DFT results

With r2SCAN with half a core hole, we obtain for an O atom (neighbours Ga at 1.92 Å (which has 4 O), Ga at 1.94 Å (4 O), Ga at 2.02 Å (4 O), Zn at 2.05 Å (4 O); 3.96 Å from the defect) at an O vacancy (charge +2; the missing O was bonded to 2 Ga and 1 Zn; nearest metals Ga at 2.0 Å, Ga at 2.1 Å, Zn at 2.5 Å, Ga at 3.3 Å and Ga at 3.4 Å) in a-Ga-Zn-O (cation ratio Ga:Zn = 1:1) (remark: such values missed their lab check; a learned potential made the glass) an O K-edge NEXAFS onset shift referenced to the same atom without the defect of 0.73 eV and a shift of the intensity-weighted mean energy of the O K-edge absorption vs. the same atom with the defect absent of 0.10 eV.
With r2SCAN with a full core hole, we obtain for an O atom (of a hydroxyl; neighbours Ga at 1.83 Å (which has 4 O), In at 2.16 Å (6 O), In at 2.26 Å (7 O); H at 1.110 Å; 1.11 Å from the defect) at interstitial H (charge +1; as a hydroxyl; nearest metals Ga at 2.4 Å, Ga at 2.5 Å, In at 2.6 Å, In at 2.6 Å and In at 2.7 Å) in a-In-Ga-O (cation ratio In:Ga = 1:1) (remark: such values missed their lab check; a learned potential made the glass) an O K-edge NEXAFS onset shift referenced to the same atom without the defect of 0.77 eV and a shift of the intensity-weighted mean energy of the O K-edge absorption vs. the same atom with the defect absent of 1.08 eV.